With HSE06 + spin-orbit coupling, we obtain for Zn0.875Mg0.125Se/Ge on Ge(110) (remark: this method failed a lab check: barrier for electrons) a conduction band offset (Ge relative to Zn0.875Mg0.125Se) of -0.057 eV.
With r2SCAN+rVV10 with HSE06 band edges, we obtain for a film of TaO2(110) [P42/mnm] on Cs2Se3(110) [Cmc21] (remark: this method failed a lab check: a barrier's change between two metals on one substrate) an n-type barrier height of 1.05 eV and a p-type barrier height of 0.59 eV.
With r2SCAN+rVV10 with HSE06 band edges, we obtain for Cmc21 SrBi2Ta2O9(110) on Fm-3m Li2O(111) a valence band offset (SrBi2Ta2O9 relative to Li2O) of -0.90 eV and a conduction band offset (SrBi2Ta2O9 relative to Li2O) of -3.83 eV.
With DFT-r2SCAN, we obtain for amorphous Pr0.7Al0.3O1.5 on a Ge7Sn substrate (remark: a learned potential made the glass; this method failed its lab check) a dielectric layer mass density of 5.675 g cm⁻³ and an insulator ε∞ of 3.821.
With r2SCAN+rVV10, we obtain for CdS(11-20) [P63mc] on AlInP2(100) [P-4m2] [zincblende (110)] a work of separation W_sep of 0.91 J m⁻², a shortest interfacial contact distance of 2.15 Å and an interface dipole potential step ΔV of -0.35 eV.
Calculations on MoSeS on MoTe2 with HSE06 with r2SCAN's spin-orbit shift yield a calculated band gap of MoTe2 of 1.367 eV and a calculated band gap of MoSeS of 1.938 eV.
With r2SCAN with HSE06 band edges, we obtain for a HfPt/amorphous HfO2 gate stack (remark: a learned potential made the glass; doubtful) a p-type barrier height of 4.283 eV.
With r2SCAN+rVV10, we obtain for Sb2Te(0001) [P-3m1] on Y2C(0001) [R-3m] a work of separation W_sep of 2.20 J m⁻², a shortest interfacial contact distance of 2.99 Å and a Φ(Sb2Te) − Φ(Y2C) of 0.46 eV.
Calculations on CoAl(110) on ZrO2(−111) (baddeleyite structure) with r2SCAN+rVV10 with HSE06 band edges yield an n-type barrier height of 1.46 eV.
Calculations on Ag(100) [Fm-3m] on MoSi2(001) [I4/mmm] with r2SCAN+rVV10 yield a work of separation W_sep of 2.17 J m⁻², a shortest interfacial contact distance of 2.43 Å and a Φ(Ag) − Φ(MoSi2) of -0.24 eV.
Calculations on Pnma LaGaO3(100) on Pnma SrTa2O6(100) with r2SCAN+rVV10 with HSE06 band edges yield a valence band offset (LaGaO3 relative to SrTa2O6) of 0.40 eV and a conduction band offset (LaGaO3 relative to SrTa2O6) of 1.10 eV.
With r2SCAN+rVV10 with dielectric-dependent hybrid r2SCAN band edges, we obtain for InAs(110) [F-43m] covered by CdSe(110) [F-43m] (remark: this method missed its lab check) a conduction band offset (CdSe relative to InAs) of 0.45 eV.
With DFT-r2SCAN, we obtain for a MgIn contact to c-BN(110) an interface energy of 3.20 J m⁻².
With r2SCAN with HSE06's opening, we obtain for amorphous SiO2/largely crystalline HfO2 with an oxide layer of Yb (remark: a learned potential made the glass; 4f levels left out) a calculated electronic band gap of the slab model of 4.905 eV.
Calculations on Pt3Te4(0001) [R-3m] on Ti(0001) [P63/mmc] with r2SCAN+rVV10 yield a work of separation W_sep of 2.45 J m⁻², a shortest interfacial contact distance of 2.62 Å and a Φ(Pt3Te4) − Φ(Ti) of 0.09 eV.
Calculations on the Y2Si2O7(110)–CuPd(110) interface with r2SCAN+rVV10 (remark: this method failed a lab check: a work of adhesion's change between two substrates) yield a work of separation W_sep of 1.10 J m⁻², a work of adhesion (limited to the metal's work of cohesion) of 1.10 J m⁻² and a wetting angle of 116 deg.
With r2SCAN+rVV10 with HSE06 band edges, we obtain for F-43m GaP(110) on P-4m2 Si3Ge(112) [diamond structure (110)], fit 3 (remark: this method missed its lab check) a valence band offset (GaP relative to Si3Ge) of -0.65 eV and a conduction band offset (GaP relative to Si3Ge) of 0.74 eV.
With r2SCAN+rVV10, we obtain for YNiBi(100) [F-43m] on CuAlO2(01-12) [R-3m] a work of separation W_sep of 0.94 J m⁻², a shortest interfacial contact distance of 1.94 Å and an interface dipole potential step ΔV of 0.10 eV.
With r2SCAN with HSE06 band edges, we obtain for CoSi on AlP(001) (remark: this method failed a lab check: a barrier's change between two contacts on one III–V crystal; this method failed a lab check: a barrier's change between two nitrides or other such compounds on Si or Ge) an n-type barrier height of 0.71 eV and a p-type barrier height of 1.55 eV.
Calculations on AgGaSe2(110) [I-42d] covered by MgGeP2(110) [I-42d], coincidence cell 2 with r2SCAN+rVV10 (remark: this method missed its lab check) yield a valence band offset (MgGeP2 relative to AgGaSe2) of -0.14 eV and a conduction band offset (MgGeP2 relative to AgGaSe2) of 0.72 eV.
With r2SCAN+rVV10 with dielectric-dependent hybrid r2SCAN band edges, we obtain for Ga2AsP(100) [P-4m2] [zincblende (110)] covered by CuCl(110) [F-43m], coincidence cell 3 (remark: this method missed its lab check) a valence band offset (CuCl relative to Ga2AsP) of -0.53 eV and a conduction band offset (CuCl relative to Ga2AsP) of 0.67 eV.
Calculations on the In0.125Al0.875N–AlN heterointerface grown on Al0.625Ga0.375N(0001) with HSE06 + spin-orbit coupling (remark: this method failed a lab check: barrier for holes) yield a valence band offset (In0.125Al0.875N relative to AlN) of 0.170 eV.
With HSE06 + spin-orbit coupling, we obtain for In0.25Ga0.75P/AlAs0.0625P0.9375 on GaP(001) a conduction band offset (AlAs0.0625P0.9375 relative to In0.25Ga0.75P) of -0.527 eV, a valence band offset (In0.25Ga0.75P relative to AlAs0.0625P0.9375) of 0.640 eV, a calculated band gap of In0.25Ga0.75P of 2.022 eV and a calculated band gap of AlAs0.0625P0.9375 of 2.135 eV.
Calculations on amorphous Si0.6Ti0.4O2 on GaN with r2SCAN with hybrid band edges (remark: a learned potential made the glass) yield a VBO (barrier for holes from GaN into Si0.6Ti0.4O2) of 1.855 eV.